First-principles data

[LDA] Ag2AlGaSe4 (space group I-4): mean electron mass = 0.07 electron masses
[SevenNet-0 (machine-learned potential)] InSb-I, (110) surface plane, 9.4 Å thick layer: surface energy = 0.32 J/m²
[PBE] CdZnSSe (space group P3m1, trigonal), (112̄0) surface plane, 6.1 Å thick layer: ionization potential = 5.93 eV
[PBE] Hf₂ZrS₅Se (space group Cm, monoclinic), isolated sheet, 1-layer: calculated smallest direct gap = 1.063 eV
[PET-OMat-S (machine-learned potential)] VMoGe₄ (space group P2₁/m, monoclinic), (010) surface plane, 5.2 Å thick layer: surface energy = 1.51 J/m²
[PBEsol] SnGe₃Si₂N₈ (space group Pm, monoclinic): lattice constant a = 7.968 Å, lattice constant b = 3.076 Å, lattice constant c = 8.071 Å
[SevenNet-l3i5 (machine-learned potential)] Pt₂Cu₂TeS₃ (space group I4/mmm, tetragonal): highest zone-centre vibration of the computed cell = 222.1 cm⁻¹
[SevenNet-l3i5 (machine-learned potential)] LaTaN₂F₂ (space group Cmc2₁, orthorhombic): lowest optical phonon at the zone centre (negative if imaginary) = 49.24 cm⁻¹
[PBEsol] GaAl4As5 (space group I-4) (remark: doubtful): mean electron mass = 0.32 electron masses
[PBE] Ta₂ReMoS₈ (space group Cm, monoclinic) (remark: doubtful: it includes the strain energy of another functional's geometry): energy of formation = -1.00 eV per atom
[PBEsol] Pd₄Se₃O (space group I4̄2m, tetragonal): energy of formation = -0.26 eV per atom
[rigid-ion Morse (force field)] Ti₂SnO₆ (space group C222, orthorhombic) (remark: doubtful: the cell and its end members may not have kept one structure): energy of mixing from TiO2 and SnO2 in the P6222 structure = -1.547 meV/atom